First-principles data

Q: What does r²SCAN give for Mg7Sn (space group Fm-3m) (+2% biaxial strain in the (001) plane)?
A: The electronic density of states near the Fermi level (within about 0.2 eV) is 0.369 states/eV per atom, the energy difference ΔE with respect to the unstrained lattice is 3.773 meV per atom and the direction-averaged in-plane stress σ_ip (positive for tension) is 1.071 GPa.